Calculated properties

Compound & Space group & Case & Method & Remark & Result \\
\hline
Ba$_2$YCu$_4$O$_8$ (Y124) & - & - & r²SCAN & - & calculated band gap 0.00 eV \\
La2Co17 & R-3m & double counting: fixed, bands: pbesol, kelvin: 600 & PBEsol+DMFT at 600 K with a fixed double counting, paramagnetic & - & paramagnet's gap by DMFT 0.0 eV; mass enhancement by DMFT 2.23; electronic heat capacity coefficient γ by DMFT, per formula unit 361.7 mJ/(mol K²); paramagnet's largest lasting local moment along one axis by DMFT 0.90 μB; largest instantaneous local moment along one axis by DMFT 1.65 μB \\
K2Ti2O5 & C2/m & - & the RPA on the volume (on r²SCAN's orbitals) & - & volume by the RPA 15.55 Å³ per atom \\
Fe6 Ga2 N1 & P4/mmm & - & r²SCAN & - & calculated band gap 0.00 eV \\
B2 Bi1 Lu1 O6(10$\bar{1}$4) surface & R$\bar{3}$ & - & r²SCAN & - & surface energy 0.64 J/m² \\
Cu1 Ti2 & I4/mmm & - & r²SCAN & - & volume 15.2 Å³ per atom \\
B4 Er1 Mo1 & Pbam & - & HSE & 4f levels left out & calculated least direct gap 0.65 eV; calculated band gap with spin-orbit coupling 0.53 eV \\
C16H12N2ClF & P-1 & (001) surface & r²SCAN+rVV10 & - & surface energy 0.12 J/m² \\
Ba1 Dy2 Ni1 O5 & Pnma & - & r²SCAN+U & 4f moments left out & largest atomic moment 1.61 μB; magnetisation 0.00 T; lead of parallel spins over the best other order -2 meV per magnetic atom \\
Ruddlesden-Popper Sr$_2$ZrO$_4$ & - & - & r²SCAN & - & volume 15.5 Å³ per atom \\
NaBaAs & P-62m & - & HSE & - & calculated band gap 1.36 eV \\
LaIn5 & Cmmm & - & r²SCAN & - & formation energy -0.36 eV per atom \\
Co1 Ni5 & P4/mmm & - & r²SCAN & - & density 9.26 g/cm³; energy above competing phases 7 meV/atom; cohesive energy 4.67 eV/atom; states at Fermi level 1.05 per eV per atom \\
Al3 Fe2 & I4/mmm & - & r²SCAN & - & shear modulus 101 GPa; Young's modulus 238 GPa \\
bilayer Ruddlesden-Popper Sr$_3$Mo$_2$O$_7$(101) surface & - & - & r²SCAN & - & surface energy 1.22 J/m² \\
Ga1 Si1 Ta3 & Pmc2$_1$ & - & r²SCAN & - & bulk modulus 211 GPa \\
Al1 Cr3 Mg2 S8 & R$\bar{3}$m & - & HSE & - & calculated least direct gap 3.14 eV \\
Sc5O7 & P-1 & - & r²SCAN & - & net magnetic moment 0.00 μB per atom \\
Al1 Nb1 O6 Ti1(100) surface & P4$_2$nm & - & r²SCAN & - & surface energy 1.11 J/m² \\
Mn2Fe & I4/mmm & double counting: fixed, kelvin: 600 & r²SCAN+DMFT at 600 K with a fixed double counting & - & magnetic ions' share of the states at the poorer edge of the gap by DMFT, taken as 0 if there is no gap or a wide band sets it 0.00 % \\
As1 Li1 O6 Te1 & P312 & - & HSE & - & calculated band gap 4.71 eV \\
tetragonal Pt$_2$Si & - & - & a learned potential, quasi-harmonic to first order, on a structure that the potential relaxed and DFT didn't & - & thermal expansion along c at 300 K by a learned potential 16.6 10⁻⁶/K \\
tetragonal Nb$_5$Ge$_3$(112) surface & - & - & r²SCAN & - & surface energy 2.05 J/m² \\
beta-MgMoO$_4$ & C2/m & - & r²SCAN+U & - & bulk modulus 94 GPa \\